Calculated properties

## Hf₄SSe₆Te [Cm], isolated sheet, 2-layer slab
HSE06+D3 results
mean distance to the nearest neighbour: 2.642 Å
height between the outermost atoms: 9.948 Å
mean spacing of the layers: 6.486 Å

## Y₅P₄Sb(112̄0) surface [R3̄m], 4.0-Å-thick slab
r2SCAN meta-GGA results
mean distance to the nearest neighbour: 2.684 Å
distance between the film's outermost nuclei: 2.937 Å
shortest distance between two atoms: 2.647 Å

## AgSnCrSe3 [Cmcm], (010) surface, 21.5 Å film
GGA-PBEsol results
mean distance to the nearest neighbour: 2.538 Å
distance between the film's outermost nuclei: 19.65 Å
shortest distance between two atoms: 2.418 Å

## MgScPd4Sn2 [R-3m], (11-20) surface, 6.8 Å film
r2SCAN meta-GGA results
mean distance to the nearest neighbour: 2.723 Å
distance between the film's outermost nuclei: 4.832 Å
shortest distance between two atoms: 2.653 Å

## Ni₂AuCuSn₄(101̄0) surface [P3̄m1], 7.0-Å-thick slab
r2SCAN meta-GGA results
mean distance to the nearest neighbour: 2.544 Å
distance between the film's outermost nuclei: 5.650 Å
shortest distance between two atoms: 2.476 Å

## AuGaBrI3 [P1], sheet, 1 layer
rev-vdW-DF2 results
mean distance to the nearest neighbour: 2.520 Å
height between the outermost atoms: 3.828 Å
lattice constant a: 5.979 Å
lattice constant b: 7.303 Å

## Sc4ZrPd5 [P4/mmm], (110) surface, 6.8 Å film
r2SCAN meta-GGA results
mean distance to the nearest neighbour: 2.758 Å
distance between the film's outermost nuclei: 4.786 Å
shortest distance between two atoms: 2.664 Å

## CaPtP(1 1 0) surface [Pmc2₁], 7.7-Å-thick slab
r2SCAN meta-GGA results
mean distance to the nearest neighbour: 2.450 Å
distance between the film's outermost nuclei: 6.359 Å
shortest distance between two atoms: 2.219 Å

## Mg₂Si(1 1 1) surface [Fm3̄m], 7.3-Å-thick slab
r2SCAN meta-GGA results
mean distance to the nearest neighbour: 2.700 Å
distance between the film's outermost nuclei: 5.095 Å
shortest distance between two atoms: 2.667 Å

## IrNiSe₄ [C2/m], isolated sheet, 1-layer
r2SCAN+D3(BJ) results
mean distance to the nearest neighbour: 2.404 Å
height between the outermost atoms: 2.725 Å
lattice constant a: 3.638 Å
lattice constant b: 5.986 Å

## CoRh₂Te₄, thin film exposing the (001) face, around 12 Å in thickness, indices relative to the ordered structure's axes, outermost Te exchanged for S
GGA-PBEsol results
mean distance to the nearest neighbour: 2.394 Å
height between the outermost atoms: 9.964 Å
distance from a replaced site to the nearest atom of the rest of the film: 2.142 Å

## Ba₈AuIn₂(0 0 1) surface [C2/m], 22.7-Å-thick slab
r2SCAN meta-GGA results
mean distance to the nearest neighbour: 3.447 Å
distance between the film's outermost nuclei: 23.35 Å
shortest distance between two atoms: 3.222 Å

## La₂C₂O, thin film exposing the (010) face, around 9 Å in thickness, indices relative to the ordered structure's axes, outermost C exchanged for N
GGA-PBEsol results
mean distance to the nearest neighbour: 1.965 Å
height between the outermost atoms: 6.797 Å
distance from a replaced site to the nearest atom of the rest of the film: 1.239 Å

## Au₃Ag₂In(0 0 1) surface [P2/m], 6.4-Å-thick slab
r2SCAN meta-GGA results
mean distance to the nearest neighbour: 2.856 Å
distance between the film's outermost nuclei: 4.838 Å
shortest distance between two atoms: 2.825 Å

## HfPt₂S₆ [R3̄], isolated sheet, 2-layer slab
HSE06+D3 results
mean distance to the nearest neighbour: 2.403 Å
height between the outermost atoms: 8.689 Å
mean spacing of the layers: 5.936 Å

## YAg₂GaAl(1 0 0) surface [P4/nmm], 8.3-Å-thick slab
r2SCAN meta-GGA results
mean distance to the nearest neighbour: 2.682 Å
distance between the film's outermost nuclei: 6.697 Å
shortest distance between two atoms: 2.499 Å

## BaCaSb(1 0 0) surface [P4/nmm], 7.4-Å-thick slab
r2SCAN meta-GGA results
mean distance to the nearest neighbour: 3.304 Å
distance between the film's outermost nuclei: 6.220 Å
shortest distance between two atoms: 3.147 Å

## MnRu₅Ga₄(1 0 1) surface [P4/mmm], 11.7-Å-thick slab
r2SCAN meta-GGA results
remark: doubtful
mean distance to the nearest neighbour: 2.535 Å
distance between the film's outermost nuclei: 10.83 Å
shortest distance between two atoms: 2.484 Å

## SrB₂C₂, thin film exposing the (100) face, t_film ≈ 8 Å, surface ∥ parent {110}_tet, Al replacing the outermost B
GGA-PBEsol results
mean distance to the nearest neighbour: 1.802 Å
height between the outermost atoms: 7.525 Å
distance from a replaced site to the nearest atom of the rest of the film: 1.862 Å

## CuAl₄(1 1 0) surface [I4/mmm], 8.0-Å-thick slab
r2SCAN meta-GGA results
mean distance to the nearest neighbour: 2.634 Å
distance between the film's outermost nuclei: 6.148 Å
shortest distance between two atoms: 2.483 Å

## ZrTaAg(1 0 0) surface [P4/nmm], 5.1-Å-thick slab
r2SCAN meta-GGA results
mean distance to the nearest neighbour: 2.813 Å
distance between the film's outermost nuclei: 3.505 Å
shortest distance between two atoms: 2.723 Å

## HfFeP(1 0 0) surface [Pnma], 12.4-Å-thick slab
r2SCAN meta-GGA results
mean distance to the nearest neighbour: 2.353 Å
distance between the film's outermost nuclei: 11.84 Å
shortest distance between two atoms: 2.129 Å

## TaNb₄Ge₃(1 0 0) surface [I4/mcm], 10.1-Å-thick slab
r2SCAN meta-GGA results
mean distance to the nearest neighbour: 2.638 Å
distance between the film's outermost nuclei: 9.186 Å
shortest distance between two atoms: 2.580 Å

## HfZrMoIr [F-43m], (110) surface, 4.6 Å film
r2SCAN meta-GGA results
mean distance to the nearest neighbour: 2.682 Å
distance between the film's outermost nuclei: 2.340 Å
shortest distance between two atoms: 2.651 Å